[r²SCAN+rVV10] monoclinic C6H8Be2F6N4 (space group C2/c, no. 15): electric field gradient V_zz at Be = -0.27 ×10²¹ V/m², quadrupole asymmetry parameter for beryllium = 0.85, Be quadrupolar coupling constant C_Q (absolute value) = 0.344 MHz, highest Be NQR frequency = 0.192 MHz